* ordered Ta1.5Nb0.5Ni (Fmm2, #42): r2SCAN meta-GGA density ρ 13.46 g/cc, average nearest-neighbor distance ⟨dNN⟩ 2.559 Å, lattice parameter a 4.846 Å, lattice parameter b 8.795 Å, length of lattice vector c 8.720 Å, average distance between Ta and its 15 nearest neighbours 2.984 Å
* Mg6CuAg (I4/mmm, #139): PET-OMat-S (machine-learned potential) Voigt–Reuss–Hill shear modulus 22.48 GPa, E_Hill 57.56 GPa, elastic tensor component C11 86.92 GPa, elastic tensor component C12 15.23 GPa, elastic tensor component C13 38.20 GPa, elastic tensor component C33 44.71 GPa
* Hf4SiC2P (P-6m2, #187): PET-OMAD-S (machine-learned potential) elastic tensor component C44 151.5 GPa, νH 0.238, longitudinal sound speed in the polycrystalline material 5.375 km/s, isotropic aggregate VS 3.151 km/s, Debye temperature (elastic) 421.5 K
* MgZnSe2 (R3m), -1.5% biaxial strain in the (0001) plane: r2SCAN meta-GGA strain along the (0001) plane normal 1.056 %